DFT results

HSE06 ΔSCF on r2SCAN+rVV10 geometries gives a C atom (in C5H8O2; bonded to O and 2 C, and to C of the surface) of reacted acetylacetone (enol) (turned into C6H11O2 (with CH3 from the slab, on Si)) on α-cristobalite-type SiO$_2$(101) with 4.9 CH$_3$/nm² attached to surface silicon atoms (areal coverage of 0.61 per square nanometer) (remark: not checked against measurements; other products may be lower) a core-level C 1s binding-energy shift (relative to C bonded to O and 2 C in gaseous Hacac, 1.31, 1.38 and 1.49 Å from its heavy neighbours) of -1.25 eV. PBEsol ΔSCF on r2SCAN+rVV10 geometries gives a C atom (bonded to H and 2 C, and to Ir of the surface; C-C 1.43 to 1.48 Å, C-surface Ir 2.28 Å) of intact adsorbed CpH on bare Ir(111) surface (areal coverage of 0.98 per square nanometer) (remark: not checked against measurements) a core-level C 1s binding-energy shift (relative to C bonded to H and 2 C in gaseous CpH, 1.35 and 1.46 Å from its heavy neighbours, after adding the adsorbate-free surface's work function) of -0.50 eV. PBEsol ΔSCF on r2SCAN+rVV10 geometries predicts that a C atom (bonded to F, and to 3 Ru of the surface) of intact adsorbed CF on bare Ru(0001) surface (areal coverage of 0.99 per square nanometer) (remark: not checked against measurements) has a core-level C 1s binding-energy shift (relative to C bonded to 4 H in gaseous CH4, after adding the adsorbate-free surface's work function) of -0.58 eV. HSE06 ΔSCF on r2SCAN+rVV10 geometries gives a C atom (in CH3; bonded to 3 H, and to Si of the surface) of reacted SiMe3(OMe) (split into C3H9OSi (on Si) and CH3 (on Si)) on unpassivated silicon (100) in the p(2×2) tilted-dimer structure (areal coverage of 0.85 per square nanometer) (remark: not checked against measurements; other products may be lower) a core-level C 1s binding-energy shift (relative to C bonded to 3 H and O in gaseous SiMe3(OMe)) of -3.30 eV. PBEsol ΔSCF on r2SCAN+rVV10 geometries predicts that a C atom (bonded to H and 2 C; one of 5 alike) of intact adsorbed aniline on amorphous Al2O3 with 7.2 F per nm² (coverage 0.90 per nm²) (remark: not checked against measurements; one small patch, and a learned potential made the glass; the surface is metastable, as it has a lower form; a bond of the surface opens) has a core-level C 1s binding-energy shift (relative to C bonded to H and 2 C in gaseous aniline, 1.39 and 1.39 Å from its heavy neighbours) of 0.77 eV. HSE06 ΔSCF on r2SCAN+rVV10 geometries gives a C atom (bonded to 3 H and C) of intact adsorbed EtSH on aminated monoclinic HfO2(001), with 3.8 bridging NH2 and 3.8 bridging OH per nm² (coverage 0.95 per nm²) (remark: not checked against measurements; the surface is metastable, as it has a lower form) a core-level C 1s binding-energy shift (relative to C bonded to 3 H and C in gaseous EtSH) of -0.66 eV. r2SCAN ΔSCF on r2SCAN+rVV10 geometries gives a C atom (in C2H5; bonded to 2 H and C, and to Si of the surface) of reacted GaEt3 (split into C4H10Ga (on Si and Ti) and C2H5 (on Si and Ti)) on clean C54-TiSi$_2$(001) slab (areal coverage of 0.64 per square nanometer) (remark: not checked against measurements; the thin slab distorts; the surface is metastable, as it has a lower form; other products may be lower) a core-level C 1s binding-energy shift (relative to C bonded to 2 H, C and Ga in gaseous GaEt3, after adding the adsorbate-free surface's work function) of -1.47 eV, an initial-state part of the C 1s shift (relative to C bonded to 2 H, C and Ga in gaseous GaEt3, after adding the adsorbate-free surface's work function) of 0.77 eV and a final-state (screening) part of the C 1s shift (relative to C bonded to 2 H, C and Ga in gaseous GaEt3, after adding the adsorbate-free surface's work function) of -2.24 eV. PBEsol ΔSCF on r2SCAN+rVV10 geometries predicts that a C atom (bonded to O, and to 2 Mo of the surface) of intact adsorbed CO on p(2×1)-O/Mo(110) (0.5 ML, threefold hollow) (areal coverage of 0.89 per square nanometer) (remark: not checked against measurements) has a core-level C 1s binding-energy shift (relative to C bonded to O in gaseous CO, after adding the adsorbate-free surface's work function) of -5.89 eV. HSE06 ΔSCF on r2SCAN+rVV10 geometries gives a C atom (bonded to 2 O, and to O of the surface) of intact adsorbed CO2 on bare a-InGaZnO$_4$ (areal coverage of 0.86 per square nanometer) (remark: not checked against measurements; one small patch, and a learned potential made the glass; a bond of the surface opens; less sure, as electrons probably drifted into a level that the hole pulls down) a core-level C 1s binding-energy shift (relative to C bonded to 2 O in gaseous CO2) of -1.82 eV.